Calculated properties

## Pb5Se4Te (space group I4/mmm), (100) surface, 8.7 Å film
DFT-PBEsol results
VBM depth below vacuum: 4.6 eV

## ordered W0.2Mo0.8S2 (space group Cm, No. 8), sheet, thickness of 2 layers
optB88-vdW results
electron affinity χ: 4.4 eV

## HgGeSe (0 1 0) (space group P21/m, No. 11), film thickness 4.0 Å
DFT (LDA) results
VBM depth below vacuum: 5.1 eV

## ordered WS0.5Se0.5Te (space group P3m1, No. 156)
DFT-r2SCAN results
calculated width of the largest electronic gap close to EF: 0.296 eV
calculated E_LUMO − E_HOMO: 0.296 eV

## Mn2GeI6 (space group P-31m, No. 162)
rVV10 results
remark: not the ground state
lowest optical phonon frequency at Γ (imaginary shown as negative): 45.76 cm⁻¹

## α-P3N5 (space group C2/c, No. 15)
DFT-HSE06 results
calculated width of the largest electronic gap close to EF: 5.087 eV
calculated E_LUMO − E_HOMO: 5.087 eV
measured: P3N5 (amorphous): optical gap = 5.1 eV (film, approximate value)

## 1T-ZrTe2, ruthenium substitutional on zirconium (Ru_Zr), on 1 of 9 sublattice sites
rVV10 results
density of states within about 0.4 eV of the Fermi energy: 0.397 states/eV per atom

## InAl2P2As (space group Imm2, No. 44)
DFT-PBEsol results
bulk elastic modulus: 75 GPa

## Mn3N2, (101) film, ~11 Å thick, outermost Mn replaced by Cd
vdW-DF-C09 results
calculated band gap: 0.0 eV

## SnCoGe (space group F-43m), Pb substituting for Ge, 1 in 8
r2SCAN+SOC results
density of states within about 0.4 eV of the Fermi energy: 0.571 states/eV per atom

## Mo3ReS5Se3 (space group Cm, No. 8), neutral vacancy on the sulfur sublattice (V_S) (site 1 of 5), 24 atoms per supercell
r2SCAN+rVV10 results
mean radial shift ⟨Δr⟩ of the defect's first neighbours (negative if inward): -0.016 angstrom

## MgSn2O3 (space group Pmm2), sheet, 2 layers
HSE06+D3 results
cleaving energy: 0.4 J/m^2

## CaMnIrGe2 (space group I-4m2, No. 119)
PET-OMat-S (machine-learned potential) results
bulk elastic modulus: 98 GPa

## FeCo2 (0 0 1) (space group C2/m, No. 12), film thickness 15.8 Å
DFT-PBEsol results
surface energy per unit area: 3.0 J/m^2

## HfTi2TaN4 (space group P3m1, No. 156), niobium substitutional on tantalum (Nb_Ta) (site 2 of 2), 25% Nb-doped
DFT-HSE06 results
density of states within about 0.4 eV of the Fermi energy: 0.282 states/eV per atom

## NbS2, selenium substitutional on sulfur (Se_S) in a sheet, on 1 of 24 sublattice sites
DFT-PBEsol results
remark: doubtful: the cells may differ in a second way, such as a distortion that only some of them made, so their differences needn't come from the stated change
substitutional energy: 0.4 eV